Simulation summary

With DD-RSH-CAM, we obtain for substitutional Y on the Cd site in hexagonal cadmium selenide a distance from the Y atom to its nearest neighbour, Se (charge +1) of 2.70 Å and a displacement of the Y atom from the lattice site (charge +1) of 0.06 Å.
With DD-RSH-CAM, we obtain for substitutional Y on the Mo site in 2H-molybdenum diselenide a distance from the Y atom to its nearest neighbour, Se (charge 0) of 2.70 Å, a displacement of the Y atom from the lattice site (charge 0) of 0.00 Å, a distance from the Y atom to its nearest neighbour, Se (charge -1) of 2.70 Å, a displacement of the Y atom from the lattice site (charge -1) of 0.01 Å, a distance from the Y atom to its nearest neighbour, Se (charge -2) of 2.69 Å and a displacement of the Y atom from the lattice site (charge -2) of 0.03 Å.